Relaxed structures from a DFT study of Ge on In's site at the In core of the 30° Shockley partial in InP (F-43m)

They can include metastable forms and reference structures, such as a clean host or a free molecule. Learned potentials proposed many of the starting structures, and made any amorphous part.

The defect in the perfect supercell (GeIn287P288, charge +1), relaxed in r2SCAN:
576
Lattice="21.7031 -20.4618 0 21.7031 20.4618 0 0 0 16.707" pbc="T T T"
P 21.704 -17.903 0
In 24.116 -17.049 -0.001
P 16.881 -14.498 -0.001
P 24.118 -14.491 -0.001
In 19.292 -13.642 -0.001
In 26.53 -13.639 -0.001
P 12.058 -11.087 0
P 19.294 -11.084 -0.001
In 14.47 -10.232 0
In 21.705 -10.23 -0.001
In 28.945 -10.229 0
P 14.47 -7.674 0
P 21.709 -7.672 -0.001
In 9.645 -6.823 0
In 16.881 -6.821 0
In 24.12 -6.819 -0.001
In 31.389 -6.802 0.009
P 9.645 -4.265 0
P 16.88 -4.263 0
P 24.114 -4.262 0
P 38.586 -4.256 0.008
In 33.757 -3.455 0.009
In 4.825 -3.411 0
In 12.057 -3.412 0
In 19.29 -3.408 0
In 26.521 -3.406 0.001
P 4.823 -0.853 0
P 12.057 -0.853 0
P 26.524 -0.851 0
P 40.993 -0.852 0
P 19.29 -0.849 0.001
In 0.002 0.003 -0.001
In 7.234 -0.001 0
In 14.468 -0.002 0
In 21.701 0.001 0.001
In 28.933 0.003 0.001
In 36.173 -0.008 0
P 7.234 2.558 0
P 14.468 2.558 0
P 21.702 2.559 0.001
P 28.937 2.558 0
In 9.644 3.408 -0.001
In 16.878 3.411 0.002
In 24.114 3.411 0.001
In 31.351 3.404 0
In 38.584 3.407 -0.001
P 9.644 5.97 0
P 16.879 5.973 0.002
P 24.114 5.968 0.001
P 31.351 5.961 0
In 12.055 6.807 0
In 19.294 6.817 0
In 26.527 6.82 0
In 33.762 6.818 0
P 12.052 9.373 0.009
P 19.293 9.377 0.003
P 26.525 9.378 0.001
In 21.707 10.229 0
In 28.939 10.228 0
P 21.698 12.787 0.002
P 28.935 12.786 0
In 24.114 13.641 0.001
P 24.114 16.198 0
In 19.304 17.058 0
In 20.5 -17.048 2.088
P 20.5 -14.492 2.088
P 27.73 -14.496 2.088
In 15.676 -13.643 2.087
In 22.912 -13.639 2.087
P 15.676 -11.085 2.088
P 22.914 -11.081 2.087
P 30.14 -11.088 2.09
In 10.852 -10.233 2.088
In 18.087 -10.231 2.088
In 25.325 -10.229 2.087
P 10.851 -7.675 2.089
P 18.089 -7.673 2.088
P 25.34 -7.671 2.081
P 32.552 -7.683 2.096
In 13.263 -6.822 2.089
In 20.5 -6.819 2.088
In 27.754 -6.82 2.077
In 34.94 -6.802 2.067
P 6.028 -4.265 2.088
P 13.263 -4.264 2.089
P 20.497 -4.26 2.089
P 27.733 -4.264 2.086
P 34.975 -4.258 2.096
In 8.44 -3.412 2.088
In 15.674 -3.411 2.089
In 22.907 -3.408 2.089
In 30.137 -3.406 2.096
In 37.386 -3.398 2.099
P 1.204 -0.854 2.087
P 8.439 -0.854 2.088
P 15.674 -0.852 2.089
P 22.907 -0.851 2.089
P 30.146 -0.853 2.086
P 37.381 -0.848 2.09
In 3.617 -0.001 2.088
In 10.851 -0.001 2.088
In 18.084 0.003 2.09
In 25.318 0.002 2.09
In 32.563 -0.021 2.077
In 39.794 0.005 2.091
P 32.561 2.538 2.081
P 3.616 2.557 2.088
P 10.851 2.559 2.087
P 18.084 2.563 2.09
P 25.32 2.559 2.09
P 39.791 2.56 2.088
In 6.027 3.407 2.089
In 13.262 3.408 2.088
In 20.497 3.411 2.09
In 27.731 3.411 2.089
In 34.968 3.406 2.087
P 13.262 5.97 2.089
P 20.496 5.97 2.09
P 27.732 5.968 2.089
P 34.968 5.962 2.087
In 8.437 6.814 2.091
In 15.665 6.842 2.077
In 22.909 6.82 2.09
In 30.145 6.817 2.088
P 15.656 9.416 2.064
P 22.907 9.378 2.09
P 30.144 9.374 2.089
In 10.843 10.219 2.099
In 18.08 10.235 2.082
In 25.321 10.23 2.09
P 18.044 12.794 2.064
P 25.316 12.787 2.09
In 20.474 13.642 2.077
In 27.73 13.638 2.09
P 20.494 16.198 2.089
In 22.91 17.051 2.088
P 14.46 12.794 4.15
P 21.704 -17.903 4.177
In 24.116 -17.052 4.177
P 16.883 -14.492 4.176
P 24.114 -14.494 4.177
In 19.294 -13.638 4.176
In 26.525 -13.644 4.177
P 12.059 -11.087 4.176
P 19.295 -11.081 4.176
P 26.525 -11.085 4.177
In 14.471 -10.232 4.176
In 21.706 -10.229 4.175
In 28.934 -10.234 4.179
P 14.471 -7.674 4.177
P 21.713 -7.671 4.174
P 28.94 -7.676 4.176
In 9.644 -6.824 4.178
In 16.883 -6.82 4.177
In 24.125 -6.82 4.172
In 31.344 -6.818 4.186
P 9.645 -4.265 4.177
P 16.881 -4.262 4.177
P 24.116 -4.263 4.175
P 31.35 -4.263 4.178
P 38.586 -4.26 4.18
In 4.822 -3.413 4.176
In 12.056 -3.412 4.177
In 19.291 -3.407 4.178
In 26.525 -3.41 4.176
In 33.756 -3.406 4.186
P 4.821 -0.855 4.176
P 12.056 -0.853 4.176
P 26.529 -0.854 4.175
P 33.765 -0.854 4.176
P 19.29 -0.848 4.179
P 40.997 -0.85 4.178
In 0.004 0.003 4.177
In 7.233 -0.004 4.176
In 14.467 0 4.176
In 21.702 0.002 4.178
In 28.938 0.001 4.176
In 36.175 0.005 4.179
P 7.232 2.555 4.176
P 14.467 2.56 4.176
P 21.702 2.561 4.179
P 28.94 2.556 4.175
P 36.175 2.559 4.177
In 9.644 3.405 4.177
In 16.874 3.422 4.173
In 24.114 3.411 4.179
In 31.354 3.401 4.172
In 38.586 3.414 4.177
P 9.643 5.964 4.178
P 16.87 5.987 4.169
P 24.113 5.969 4.179
P 31.353 5.959 4.174
In 12.053 6.814 4.178
In 19.286 6.825 4.174
In 26.526 6.82 4.178
In 33.763 6.818 4.175
P 12.055 9.374 4.18
P 19.281 9.386 4.173
P 26.524 9.377 4.179
In 14.461 10.235 4.174
In 21.697 10.233 4.174
In 28.938 10.227 4.178
P 21.682 12.791 4.169
P 28.933 12.785 4.179
In 16.874 13.647 4.174
In 24.102 13.64 4.173
P 24.111 16.198 4.176
In 19.296 17.057 4.178
In 20.5 -17.049 6.265
P 20.498 -14.492 6.265
P 27.73 -14.496 6.265
In 15.678 -13.639 6.265
In 22.909 -13.64 6.265
P 15.678 -11.082 6.265
P 22.91 -11.083 6.265
P 30.141 -11.088 6.265
In 10.853 -10.234 6.265
In 18.09 -10.229 6.265
In 25.319 -10.232 6.265
P 10.852 -7.676 6.265
P 18.093 -7.671 6.265
P 25.324 -7.674 6.265
P 32.558 -7.678 6.265
In 13.264 -6.822 6.265
In 20.506 -6.819 6.265
In 27.731 -6.82 6.265
In 34.964 -6.819 6.266
P 6.025 -4.267 6.265
P 13.263 -4.263 6.265
P 20.499 -4.261 6.265
P 27.732 -4.264 6.265
P 34.971 -4.264 6.265
In 8.438 -3.414 6.265
In 15.674 -3.41 6.265
In 22.91 -3.41 6.265
In 30.139 -3.407 6.265
In 37.381 -3.402 6.265
P 1.206 -0.852 6.265
P 8.438 -0.856 6.265
P 15.673 -0.85 6.265
P 22.911 -0.852 6.265
P 30.145 -0.852 6.265
P 37.381 -0.849 6.265
In 3.619 -0.001 6.265
In 10.85 -0.004 6.265
In 18.082 0.01 6.265
In 25.322 -0.001 6.265
In 32.555 0.001 6.265
In 39.793 0.006 6.265
P 3.616 2.557 6.265
P 10.85 2.555 6.265
P 18.079 2.573 6.265
P 25.322 2.557 6.265
P 32.559 2.555 6.265
P 39.791 2.56 6.265
In 6.028 3.407 6.265
In 13.26 3.407 6.265
In 20.494 3.416 6.265
In 27.734 3.409 6.265
In 34.969 3.413 6.265
P 13.261 5.967 6.265
P 20.49 5.976 6.265
P 27.734 5.966 6.265
P 34.969 5.968 6.265
In 8.436 6.815 6.265
In 15.668 6.827 6.265
In 22.904 6.824 6.265
In 30.148 6.812 6.265
P 15.666 9.388 6.265
P 22.899 9.382 6.265
P 30.145 9.37 6.265
In 10.845 10.225 6.265
In 18.08 10.234 6.265
In 25.315 10.231 6.265
P 18.073 12.792 6.265
P 25.304 12.789 6.265
In 20.489 13.644 6.265
In 27.722 13.637 6.265
P 20.497 16.2 6.265
In 22.91 17.053 6.265
In 31.344 -6.818 8.345
In 33.757 -3.406 8.345
P 21.704 -17.903 8.354
In 24.116 -17.052 8.353
P 16.883 -14.492 8.354
P 24.114 -14.494 8.354
In 19.294 -13.638 8.354
In 26.525 -13.644 8.353
P 12.059 -11.087 8.354
P 19.295 -11.081 8.354
P 26.525 -11.085 8.354
In 14.471 -10.232 8.354
In 21.706 -10.229 8.355
In 28.934 -10.234 8.351
P 14.471 -7.674 8.353
P 21.713 -7.671 8.356
P 28.94 -7.676 8.354
In 9.644 -6.824 8.352
In 16.883 -6.821 8.353
In 24.125 -6.82 8.359
P 9.645 -4.265 8.353
P 16.881 -4.262 8.353
P 24.116 -4.263 8.355
P 31.35 -4.263 8.352
P 38.587 -4.26 8.35
In 4.822 -3.413 8.354
In 12.056 -3.412 8.354
In 19.291 -3.407 8.352
In 26.525 -3.41 8.354
P 4.821 -0.855 8.354
P 12.056 -0.853 8.354
P 26.529 -0.854 8.355
P 33.765 -0.854 8.354
P 19.29 -0.848 8.351
P 40.997 -0.85 8.353
In 0.004 0.003 8.353
In 7.233 -0.004 8.354
In 14.467 0 8.354
In 21.702 0.002 8.352
In 28.938 0.001 8.354
In 36.175 0.005 8.351
P 7.232 2.555 8.354
P 14.467 2.56 8.354
P 21.702 2.561 8.351
P 28.94 2.556 8.355
P 36.175 2.559 8.354
In 9.644 3.405 8.353
In 16.874 3.422 8.357
In 24.114 3.411 8.352
In 31.354 3.4 8.358
In 38.586 3.414 8.353
P 9.643 5.964 8.353
P 16.87 5.987 8.361
P 24.113 5.969 8.351
P 31.353 5.958 8.356
In 12.053 6.814 8.352
In 19.286 6.825 8.356
In 26.526 6.82 8.352
In 33.763 6.818 8.355
P 12.055 9.374 8.35
P 19.281 9.386 8.357
P 26.524 9.377 8.351
In 14.461 10.235 8.356
In 21.697 10.233 8.356
In 28.938 10.227 8.352
P 14.46 12.794 8.381
P 21.681 12.791 8.361
P 28.933 12.785 8.351
In 16.874 13.647 8.356
In 24.102 13.64 8.357
P 24.111 16.198 8.354
In 19.296 17.057 8.352
In 20.5 -17.048 10.442
P 20.5 -14.492 10.442
P 27.73 -14.496 10.442
In 15.676 -13.643 10.443
In 22.912 -13.639 10.443
P 15.676 -11.085 10.442
P 22.914 -11.081 10.444
P 30.14 -11.088 10.44
In 10.852 -10.233 10.442
In 18.087 -10.231 10.442
In 25.325 -10.229 10.444
P 10.851 -7.675 10.441
P 18.089 -7.673 10.442
P 25.34 -7.671 10.449
P 32.552 -7.683 10.435
In 13.263 -6.822 10.441
In 20.5 -6.819 10.442
P 6.028 -4.265 10.442
P 13.263 -4.264 10.442
P 20.497 -4.26 10.441
P 27.733 -4.264 10.445
P 34.975 -4.258 10.434
In 8.44 -3.412 10.442
In 15.674 -3.411 10.441
In 22.907 -3.408 10.441
In 30.137 -3.406 10.434
In 37.386 -3.398 10.431
P 1.204 -0.854 10.443
P 8.439 -0.854 10.442
P 15.674 -0.852 10.441
P 22.907 -0.851 10.441
P 30.146 -0.853 10.445
P 37.381 -0.848 10.44
In 3.617 -0.001 10.442
In 10.851 -0.001 10.442
In 18.084 0.003 10.44
In 25.318 0.002 10.44
In 39.794 0.005 10.44
P 32.561 2.538 10.449
P 3.616 2.557 10.442
P 10.851 2.559 10.443
P 18.084 2.563 10.44
P 25.32 2.559 10.441
P 39.791 2.56 10.442
In 6.027 3.407 10.441
In 13.262 3.408 10.442
In 20.497 3.411 10.44
In 27.731 3.411 10.441
In 34.968 3.406 10.444
P 13.262 5.97 10.441
P 20.496 5.97 10.44
P 27.732 5.968 10.441
P 34.968 5.962 10.444
In 8.437 6.814 10.44
In 22.909 6.82 10.44
In 30.145 6.817 10.442
P 22.907 9.378 10.44
P 30.144 9.374 10.441
In 10.843 10.219 10.431
In 18.08 10.235 10.448
In 25.321 10.23 10.441
P 25.316 12.787 10.44
In 27.73 13.638 10.441
P 20.494 16.198 10.441
In 22.91 17.051 10.442
In 27.754 -6.82 10.454
In 34.94 -6.802 10.464
In 32.563 -0.021 10.454
In 15.665 6.842 10.453
P 15.656 9.416 10.466
P 18.044 12.794 10.466
In 20.474 13.642 10.453
P 21.704 -17.903 12.531
In 24.116 -17.049 12.531
P 16.881 -14.498 12.531
P 24.118 -14.491 12.531
In 19.292 -13.642 12.531
In 26.53 -13.639 12.531
P 12.058 -11.087 12.53
P 19.294 -11.084 12.531
P 26.536 -11.079 12.532
In 14.47 -10.232 12.53
In 21.705 -10.23 12.531
In 28.945 -10.229 12.53
P 14.47 -7.674 12.53
P 21.709 -7.672 12.531
P 28.982 -7.67 12.549
In 9.645 -6.823 12.53
In 16.881 -6.821 12.53
In 24.12 -6.819 12.531
In 31.39 -6.802 12.523
P 9.645 -4.265 12.53
P 16.88 -4.263 12.53
P 24.114 -4.262 12.53
P 31.341 -4.258 12.533
P 38.586 -4.256 12.522
In 33.757 -3.456 12.522
In 4.825 -3.411 12.53
In 12.057 -3.413 12.53
In 19.29 -3.408 12.53
In 26.521 -3.406 12.529
P 4.823 -0.853 12.53
P 12.057 -0.854 12.53
P 26.524 -0.851 12.53
P 33.773 -0.896 12.549
P 40.993 -0.851 12.53
P 19.29 -0.849 12.53
In 0.002 0.003 12.531
In 7.235 -0.001 12.531
In 14.468 -0.002 12.53
In 21.701 0.001 12.53
In 28.933 0.003 12.529
In 36.173 -0.008 12.53
P 36.172 2.547 12.532
P 7.234 2.559 12.53
P 14.468 2.558 12.53
P 21.702 2.559 12.529
P 28.937 2.558 12.53
In 9.644 3.408 12.531
In 16.878 3.411 12.528
In 24.114 3.411 12.53
In 31.351 3.404 12.53
In 38.584 3.407 12.531
P 9.644 5.97 12.53
P 16.879 5.973 12.528
P 24.114 5.968 12.529
P 31.351 5.961 12.53
In 12.056 6.807 12.53
In 19.294 6.817 12.53
In 26.526 6.82 12.53
In 33.762 6.818 12.531
P 12.052 9.373 12.522
P 19.294 9.377 12.527
P 26.525 9.378 12.53
In 21.707 10.229 12.53
In 28.939 10.228 12.53
P 21.698 12.788 12.528
P 28.935 12.786 12.53
In 24.114 13.641 12.529
P 24.114 16.198 12.53
In 19.304 17.058 12.53
In 14.445 10.238 12.568
In 16.866 13.661 12.569
P 14.385 12.848 12.67
In 20.492 -17.059 14.619
P 20.496 -14.5 14.619
P 27.745 -14.48 14.619
In 15.675 -13.643 14.619
In 22.907 -13.643 14.619
P 15.676 -11.085 14.619
P 22.912 -11.084 14.619
P 30.176 -11.049 14.619
In 10.852 -10.233 14.619
In 18.087 -10.231 14.619
In 25.322 -10.231 14.619
P 10.851 -7.676 14.619
P 18.089 -7.673 14.619
P 25.331 -7.672 14.619
P 32.719 -7.615 14.62
In 13.263 -6.822 14.619
In 20.5 -6.819 14.619
In 27.74 -6.817 14.618
Ge 34.965 -6.82 14.62
P 34.967 -4.437 14.619
P 6.028 -4.265 14.619
P 13.263 -4.264 14.619
P 20.496 -4.261 14.619
P 27.728 -4.262 14.619
In 37.387 -3.454 14.619
In 8.44 -3.413 14.619
In 15.674 -3.411 14.619
In 22.906 -3.408 14.619
In 30.129 -3.401 14.619
P 8.439 -0.854 14.619
P 15.674 -0.852 14.619
P 22.907 -0.851 14.619
P 37.357 -0.894 14.619
P 1.208 -0.85 14.619
P 30.141 -0.85 14.619
In 3.621 0.005 14.619
In 10.851 -0.003 14.619
In 18.084 0.003 14.619
In 25.317 0.002 14.619
In 32.555 -0.01 14.619
In 39.777 -0.019 14.619
P 32.558 2.546 14.619
P 39.782 2.541 14.619
P 3.623 2.564 14.619
P 10.85 2.557 14.619
P 18.084 2.563 14.619
P 25.319 2.559 14.619
In 6.035 3.419 14.619
In 13.262 3.404 14.619
In 20.497 3.409 14.619
In 27.73 3.411 14.619
In 34.967 3.407 14.618
P 13.262 5.966 14.619
P 20.498 5.968 14.619
P 27.732 5.968 14.619
P 34.967 5.963 14.619
In 8.454 6.84 14.619
In 15.674 6.809 14.618
In 22.91 6.819 14.619
In 30.145 6.816 14.619
P 15.684 9.376 14.618
P 22.909 9.378 14.619
P 30.144 9.374 14.619
In 10.896 10.237 14.618
In 18.1 10.222 14.618
In 25.322 10.23 14.619
P 18.092 12.781 14.619
P 25.316 12.788 14.619
In 20.509 13.645 14.619
In 27.73 13.639 14.619
P 20.5 16.201 14.619
In 22.916 17.055 14.619
P 14.385 12.847 16.568
P 26.536 -11.079 16.705
P 28.982 -7.67 16.689
P 31.341 -4.257 16.705
P 33.773 -0.896 16.688
P 36.172 2.547 16.705
In 14.445 10.237 16.669
In 16.866 13.661 16.669
